{"formula": "Ga4N2PSb", "sg": "Cm", "xc": "r2SCAN", "formation energy [eV per atom]": -0.07}
{"formula": "AlB4P5", "sg": "R3m", "xc": "HSE06", "remark": "doubtful: it includes the strain energy of another functional's geometry", "formation energy [eV per atom]": -0.35}
{"formula": "Zn2Sc", "sg": "Cmmm", "xc": "r2SCAN+D3(BJ)-ATM", "formation energy [eV per atom]": -0.42}
{"formula": "MgCu2SiSe2Te2", "sg": "Fmm2", "xc": "MACE-MPA-0 (machine-learned potential)", "formation energy [eV per atom]": -0.41}
{"formula": "mercury(II) hexafluorosilicate", "sg": "R-3", "xc": "r2SCAN+D4+SOC", "formation energy [eV per atom]": -2.75}
{"formula": "RuNi2Nb2Ti", "sg": "I4/mmm", "xc": "r2SCAN+rVV10", "formation energy [eV per atom]": -0.29}
{"formula": "PbS2", "sg": "Pa-3", "xc": "rev-vdW-DF2", "remark": "doubtful: it includes the strain energy of another functional's geometry", "formation energy [eV per atom]": -0.42}
{"formula": "η-AuSn4", "sg": "Ccce", "experiment": "AuSn4 (η, PtSn4 type, Aea2): formation enthalpy -39.5 kJ/mol", "xc": "HSE06", "formation energy [eV per atom]": 0.00}
{"formula": "Cd3HgSeTe3", "sg": "R3m", "xc": "PBEsol", "formation energy [eV per atom]": -0.34}
{"formula": "TiWMo2Si8", "sg": "P4/mmm", "xc": "HSE06", "formation energy [eV per atom]": -0.47}
{"formula": "AlInZr2", "sg": "Cmmm", "xc": "r2SCAN", "formation energy [eV per atom]": -0.44}
{"formula": "LiNa3Br4", "sg": "Pm-3m", "xc": "LDA", "formation energy [eV per atom]": -1.79}
{"formula": "BiNbHf2", "sg": "P4/mmm", "xc": "RPA@r2SCAN", "formation energy [eV per atom]": -0.17}
{"formula": "NbHfSi", "sg": "Ima2", "xc": "BEEF-vdW", "formation energy [eV per atom]": -0.67}
{"formula": "Cd2GeSe4", "sg": "I-42m", "xc": "LDA", "formation energy [eV per atom]": -0.40}
{"formula": "tantalum diboride", "sg": "P63/mmc", "experiment": "TaB2 (hexagonal, P6/mmm): formation enthalpy -209.2 kJ/mol (298 K)", "xc": "HSE06", "formation energy [eV per atom]": -0.75}
{"formula": "NbTa2Si3C6", "sg": "P3m1", "xc": "PBEsol", "formation energy [eV per atom]": 0.05}
{"formula": "Sc3LuN4", "sg": "P-6m2", "xc": "r2SCAN", "formation energy [eV per atom]": -2.05}
{"formula": "Co2Ir2Ni", "sg": "Cm", "xc": "HSE06", "formation energy [eV per atom]": -0.09}
{"formula": "GaInCu6", "sg": "P-6m2", "xc": "SCAN+rVV10", "formation energy [eV per atom]": -0.05}
{"formula": "PbBaCl4", "sg": "P4/mmm", "xc": "r2SCAN-L", "formation energy [eV per atom]": -2.10}
{"formula": "Sr2Li2PSb", "sg": "P-6m2", "xc": "r2SCAN", "formation energy [eV per atom]": -1.11}
{"formula": "Ti3Ru5", "sg": "P-6m2", "xc": "HSE06", "remark": "doubtful: it includes the strain energy of another functional's geometry", "formation energy [eV per atom]": -0.14}
{"formula": "wurtzite indium bismuthide", "xc": "PET-OMat-S (machine-learned potential)", "formation energy [eV per atom]": 0.03}